{"formula": "hexagonal Zr₆GaP₂", "sg": "P6̄2m, no. 189", "xc": "r2SCAN", "ρ [g/cc]": 6.471, "mean nearest-neighbour distance [Å]": 2.764, "lattice parameter along the a axis [Å]": 7.262, "unit-cell parameter c [Å]": 3.815, "⟨dNN⟩ (Ga site, 9-fold coordination) [Å]": 2.784}
{"formula": "beta1-potassium hexafluorouranate(IV)", "xc": "LDA+U", "largest on-site spin moment [μ_B]": 1.676}
{"formula": "hexagonal SiHBr₃", "sg": "P6₃, no. 173", "case": "at 2 GPa", "xc": "DD-r2SCANH+SOC", "theoretical band-gap energy [eV]": 7.23}
{"formula": "monoclinic V₂SnPt₂Se₁₀", "sg": "Cm, no. 8", "xc": "r2SCAN+D3(BJ)", "magnetic moment [μB/atom]": 0.16}